DFT results

Task: estimate the r²SCAN+rVV10 result for monoclinic Bi1 Br1 La4 O4 (C2/m).
Answer: formation energy -3.17 eV/atom

Q: What does r²SCAN+rVV10 give for orthorhombic Co1 Mn2 Si1 (Pnma)?
A: The formation energy is -0.19 eV/atom.